DFT results

[r2SCAN] AlAsGa3P3 [Pmm2], Te(P) (site 3 of 6), 1 in 12: substitution energy = 1.7 eV
[MACE-MPA-0 (machine-learned potential)] Ga2N4SnZn [Pmm2], Pb(Sn), 1 in 4: substitution energy = 2.1 eV